DFT-PBEsol predicts that a (11-20) slab of Mn2SnF6 (P-31m) (11.1 Å slab) has an EA of 2.75 eV.
DFT-r2SCAN gives a (10-10) slab of Y3RuAl3Sn2 (P-62m) (12.4 Å slab) a mean nearest-neighbor separation of 2.767 Å, a separation of the film's two opposite outermost atomic planes of 10.89 Å and a minimum interatomic distance of 2.608 Å.
DFT (LDA) gives a (10-10) slab of Sc6ZnTe2 (P-62m) (20.0 Å slab) a work function Φ of 3.58 eV.
DFT-PBEsol predicts that CaLa2P (R-3m) has a frequency of the lowest Γ-point optical mode (negative values denote imaginary frequencies) of 51.45 cm⁻¹.
DFT-r2SCAN gives a (111) slab of Ca2Rh (Fm-3m) (11.8 Å slab) a specific surface energy of 0.59 J/m².
HSE12 predicts that the (100) surface of MgGaAs (C2) (11.1 Å film) (remark: doubtful: it includes the strain energy of another functional's geometry) has a specific surface energy of 0.51 J/m².
DFT-r2SCAN predicts that Ba6SnGeO2 (Fm-3m) has a computed E_gap of 0.00 eV.
TM gives the P_O defect (site 7 of 8) in Ca2Ru3O8 (P1) (substituted fraction x = 1/16) (remark: doubtful: it includes the strain energy of another functional's geometry) an energy of substitution of 2.98 eV.
HISS predicts that the Vac_V× defect (next to 4 V and 4 W) in V3W (Fm-3m) (32-atom supercell) has an electronic DOS in a window of about ±0.4 eV centered on the Fermi energy of 0.966 states/eV per atom.
vdW-DF2 gives the Co_i× defect in BaCoS2O8 (C2/m) (supercell size: 36 atoms, reference: pure elements) (remark: doubtful: it includes the strain energy of another functional's geometry) an E_form of 2.77 eV.
HSEsol predicts that a (100) slab of HfZr2N (Cmc21) (8.0 Å slab) has a computed E_gap of 0.00 eV.
DFT-PBEsol gives the Pu_Rh× defect in PuRh3 (Pm-3m) (32-atom supercell) an electronic DOS in a window of about ±0.4 eV centered on the Fermi energy of 2.167 states/eV per atom, a spin polarisation in the vicinity of the Fermi level of 67.78 %, a cell spin magnetic moment of 31.41 μB and a largest on-site spin moment of 4.260 μB.